Calculated properties

HfZr3O8 (P422) by GGA-PBEsol -> average volume per atom 11 Å³/atom
MnCa<sub>2</sub>S<sub>3</sub> (C2/m, monoclinic), P = 2 GPa by PET-OMat-S (machine-learned potential) -> average volume per atom 21 Å³/atom
BiGa<sub>2</sub>Sr<sub>2</sub> (Cmmm, orthorhombic), +3% (001) biaxial strain, out-of-plane dimension fixed by r2SCAN meta-GGA -> ⟨d<sub>NN</sub>⟩ 3.036 Å, minimum distance from Bi to its nearest neighbors 3.235 Å, longest center-to-vertex distance in the Bi coordination polyhedron 3.235 Å
PtZnY<sub>2</sub>O<sub>6</sub> (C2/m, monoclinic) by GGA-PBEsol -> computed energy band gap 1.8 eV
Au<sub>4</sub>Ti (I4/m, tetragonal), biaxial ε<sub>∥</sub> = +2%, (001) plane by optPBE-vdW -> average volume per atom 18 Å³/atom
C14H10Br4FeS9 (P-1) by PET-OMat-S+D3(BJ) (machine-learned potential) (remark: without LO-TO splitting) -> highest-frequency Γ mode without LO–TO splitting 3075 1/cm
WSc<sub>6</sub>O<sub>12</sub> (R-3, rhombohedral), biaxial ε<sub>∥</sub> = +2.4%, (0001) plane by r2SCAN meta-GGA (remark: doubtful) -> directional harmonic mean hole mass ⟨1/m<sub>h</sub>*⟩⁻¹ 1.064 m₀
AuIn<sub>3</sub>Sb<sub>4</sub> (P4/mmm, tetragonal) by r2SCAN meta-GGA -> average volume per atom 27 Å³/atom
GaPdNb<sub>6</sub> (Pm-3, cubic) by PET-OMat-S (machine-learned potential) -> average volume per atom 18 Å³/atom
Ga<sub>2</sub>B<sub>2</sub>N<sub>3</sub>As (R3m, rhombohedral) by GGA-PBEsol -> average volume per atom 11 Å³/atom
ZrHfGe<sub>2</sub>O<sub>8</sub> (Pm, monoclinic) by r2SCAN meta-GGA -> average volume per atom 11 Å³/atom
Ca3Mo2O7 (I4/mmm) by GGA-PBEsol -> incompressibility 174 GPa
TaCu<sub>3</sub>S<sub>3</sub>Te (R3m, rhombohedral) by MACE-MPA-0 (machine-learned potential) -> shear modulus (VRH average) 22.09 GPa, Hill-averaged Young's modulus 53.91 GPa, elastic stiffness constant C<sub>11</sub> 61.64 GPa, elastic stiffness constant C<sub>12</sub> 14.68 GPa, elastic stiffness constant C<sub>13</sub> 20.99 GPa, elastic stiffness constant C<sub>33</sub> 52.57 GPa
LiLa2AgO2S2 (P-4m2) by HSE06 hybrid DFT -> average volume per atom 18 Å³/atom
VSn2PtSe8 (P3m1), +0.8% uniaxial strain along [0001] by rVV10 -> net magnetization 0.1 μB per atom
kotulskite (PdTe) (P63/mmc), +2.25% shear strain between [1-100] and [0001] by PBEsol+DMFT -> computed energy band gap 0.0 eV; vs experimental value: unstrained PdTe (NiAs type, P63/mmc): band gap 0 eV (a metal, no gap)
Zn<sub>2</sub>TlRbAs<sub>2</sub> (P-3m1, trigonal) by DFT-LDA (remark: doubtful: it includes the strain energy of another functional's geometry) -> formation energy per atom -0.2 eV atom⁻¹
Hg<sub>2</sub>Mg<sub>3</sub>S<sub>5</sub> (I-4m2, tetragonal), in the unit cell of Mg<sub>3</sub>Hg<sub>2</sub>Se<sub>5</sub> by GGA-PBEsol -> directional harmonic mean hole mass ⟨1/m<sub>h</sub>*⟩⁻¹ 0.446 m₀, shear modulus (VRH average) 19.22 GPa, Hill-averaged Young's modulus 47.41 GPa, elastic stiffness constant C<sub>11</sub> 60.44 GPa, elastic stiffness constant C<sub>12</sub> 8.24 GPa
fluorite-type In<sub>2</sub>Au, uniaxial strain ε = +0.75% along [111] by r2SCAN meta-GGA -> length of lattice vector a 6.578 Å, ρ 9.955 g/cc, ⟨d<sub>NN</sub>⟩ 2.846 Å, minimum distance from In to its nearest neighbors 2.846 Å, longest center-to-vertex distance in the In coordination polyhedron 2.856 Å, mean transverse normal strain -0.311 %; vs experimental value: unstrained In2Au (Fm-3m): density 10.3 g/cm³; unstrained In2Au (fluorite, Fm-3m): a = 6.502 Å
Rb2Al2BiAsH2 (Pm), -0.8% uniaxial strain along [010] by HSE06 hybrid DFT -> computed lowest direct band-gap energy E<sub>dir</sub> 1.925 eV, strain energy per atom 0.317 meV atom⁻¹, σ<sub>uniaxial</sub> (tensile > 0) -0.464 GPa
Ga<sub>3</sub>InBP<sub>5</sub> (R3m, rhombohedral), -2.25% (11-20) biaxial strain, out-of-plane dimension fixed by r2SCAN meta-GGA -> strain energy per atom 14.97 meV atom⁻¹, average in-plane stress (tensile positive) -5.654 GPa
CuTa (P4/mmm, tetragonal) by AM05 -> computed energy band gap 0.0 eV
tin monosulfide (SnS) (P6<sub>3</sub>/mmc, hexagonal) by mBEEF -> mean density of states in a window of roughly ±0.2 eV centred on E<sub>F</sub> 0.096 states/eV per atom, ΔE (vs. Imm2 phase) 120.8 meV atom⁻¹
Pt<sub>4</sub>Pd (C2/m, monoclinic), uniaxial strain ε = +0.5% along [010] by EAM (force field) -> strain energy per atom 0.218 meV atom⁻¹, σ<sub>uniaxial</sub> (tensile > 0) 0.936 GPa
ZnPt<sub>2</sub>Sc (Fm-3m, cubic) by GGA-PBEsol -> formation energy per atom -0.9 eV atom⁻¹
YAg<sub>2</sub>NaCl<sub>6</sub> (R3, rhombohedral) by DFT-LDA -> CBM effective mass 0.39 m₀
Ru<sub>3</sub>WNb<sub>2</sub>Ti<sub>2</sub> (I4mm, tetragonal) by MACE-MPA-0 (machine-learned potential) -> average volume per atom 16 Å³/atom
CaSbO<sub>3</sub> (R-3, rhombohedral), [11-20], [0001] shear strain component = +3% by HSE06 hybrid DFT (remark: doubtful: the result may have an error that comes from the set-up or the analysis) -> strong-absorption onset (α = 10 μm⁻¹) 3.175 eV
SiH3F (P21/c), +2.25% shear strain between [001] and [010] by DFT-LDA -> computed lowest direct band-gap energy E<sub>dir</sub> 5.643 eV
GaAl3P2As2 (Amm2) by PET-OMat-S (machine-learned potential) -> average volume per atom 22 Å³/atom
C<sub>9</sub>H<sub>5</sub>N (P-1, triclinic), +1.5% (001) biaxial strain, out-of-plane dimension fixed by r2SCAN+D3(BJ) -> directional harmonic mean hole mass ⟨1/m<sub>h</sub>*⟩⁻¹ 2.935 m₀, strain energy per atom 0.307 meV atom⁻¹, average in-plane stress (tensile positive) 0.286 GPa
Ta<sub>5</sub>S<sub>8</sub> (C2/m, monoclinic), biaxial ε<sub>∥</sub> = +1.6%, (100) plane by rev-vdW-DF2 -> computed energy band gap 0.0 eV